DFT results

A (110) thin film of ScPtGaAl (thickness ≈ 12 Å, indices referred to the ordered cell, Ti substituted for the outermost Sc) was studied in DFT-HSE06, where its calculated band-gap energy equals 0.00 eV. Within DFT-HSE06, the (100) surface of SrIr2As2 (I4/mmm) (4.0 Å film) is found to have a calculated band-gap energy of 0.00 eV. Within DFT-PBEsol, the (100) surface of CuHg2BS4 (I-4) (10.9 Å film) is found to have a calculated band-gap energy of 0.52 eV. Within DFT-r2SCAN, Ba4Ca2FeRuSe12 (C2/m) is found to have a calculated band-gap energy of 0.30 eV. GeSiO₄ (P4̄2₁m) was studied in DFT (LDA), where its calculated band-gap energy equals 3.09 eV. The (100) surface of Co₂PdNi (I4̄m2) (3.6 Å thick film) was studied in DFT-HSE06, where its calculated band-gap energy equals 0.00 eV. GeSeTe (P3m1) was studied in HSE06+D3(BJ), where its calculated band-gap energy equals 0.00 eV. Sc₂Se (P6₃/mmc) was studied in HSE12s, where its calculated band-gap energy equals 0.00 eV.